* Sr2ZrRuO6 [P4/mcc]: PBE magnetic moment per atom 0.20 μ_B/atom
* CaCdCoAs₂ [I4̄m2]: PBE magnetic moment per atom 0.00 μ_B/atom
* HfCrAlC [P6₃mc], same cell size and shape as TiCrAlC: LDA magnetic moment per atom 0.00 μ_B/atom
* Sc2BiFeO6 [R3], +4.5% biaxial strain in the (11-20) plane: LDA magnetic moment per atom 0.50 μ_B/atom
* B2 CoTi: RPBE magnetic moment per atom 0.44 μ_B/atom
* Mn₅Ga₃B [P6₃/mcm]: PBE magnetic moment per atom 1.30 μ_B/atom
* CrSi₃P₃ [P2₁]: PBE magnetic moment per atom 0.00 μ_B/atom
* MnRuAs [P6̄2m]: PBE magnetic moment per atom 1.33 μ_B/atom [observed: saturation moment per atom = 1.3 μB (Fe2P type)]
* PdCrO₂ [C2/m], +3% axial strain along [010] at fixed cross-section: r2SCAN magnetic moment per atom 0.00 μ_B/atom
* FeSe [P63/mmc], spins ferromagnetic: PBE magnetic moment per atom 1.06 μ_B/atom
* tricobalt boride [P3̄m1]: PBEsol magnetic moment per atom 0.74 μ_B/atom [observed: Co3B (Fe3C type, Pnma): saturation moment per atom = 0.833 μB]
* Nb₂TiVO₈ [Cm], +0.75% uniaxial strain parallel to [001]: LDA magnetic moment per atom 0.19 μ_B/atom
* VTaSe₄ [P6̄m2], collinear AFM, moments changing sign from one (101̄0) plane to the next: vdW-DF-cx magnetic moment per atom 0.00 μ_B/atom
* BiSmCuO₄ [I4mm], +2.4% uniaxial strain parallel to [100]: PBE magnetic moment per atom 0.69 μ_B/atom
* NbCr₂MoP₄ [Pm], at 6 GPa: LAK magnetic moment per atom 0.39 μ_B/atom
* RuFe [R3̄m]: LAK (remark: not the ground state) magnetic moment per atom 1.84 μ_B/atom
* VSeTe [P3̄m1]: LDA (VWN) magnetic moment per atom 0.26 μ_B/atom
* La₂FeAlO₆ [P4/mmm], at 12 GPa: PBE+U magnetic moment per atom 0.49 μ_B/atom
* bcc iron [Im3̄m]: PBEsol magnetic moment per atom 2.16 μ_B/atom [observed: saturation moment per atom = 2.2 μB (bcc)]
* CoCu [Imma]: PBEsol magnetic moment per atom 0.81 μ_B/atom
* LiFeF₄ [Cmmm]: PBE (remark: not the ground state) magnetic moment per atom 0.83 μ_B/atom
* Bi₂FeAlO₆ [P4/mmm], at 3 GPa: PBE+U (remark: doubtful) magnetic moment per atom 0.49 μ_B/atom
* CuAu-I-type PtMn, +3% uniaxial strain parallel to [001]: PBE magnetic moment per atom 0.00 μ_B/atom
* Mn₂Co₂N [Cmmm]: PBEsol magnetic moment per atom 1.33 μ_B/atom
* Sr2MnCu2O5 [Cmmm]: r2SCAN magnetic moment per atom 0.00 μ_B/atom
* Ta₄OsFe₂Ir [R3̄m], -1.2% uniaxial strain parallel to [0001]: PBE magnetic moment per atom 0.45 μ_B/atom
* TiCuAl2 [Imm2]: PBE magnetic moment per atom 0.05 μ_B/atom
* Co2GeSi [P21/m]: LDA magnetic moment per atom 0.02 μ_B/atom
* MnCo3PbGa3 [R3], +2% biaxial strain in the (0001) plane: PBE magnetic moment per atom 0.64 μ_B/atom
* FeCrO₃ [R32]: r2SCAN magnetic moment per atom 0.00 μ_B/atom
* ordered MnS₀.₅Se₀.₅ [R3̄m], ferromagnetic configuration: RPBE magnetic moment per atom 2.28 μ_B/atom
* ScMnO3 [P63cm]: PBE+U magnetic moment per atom 0.00 μ_B/atom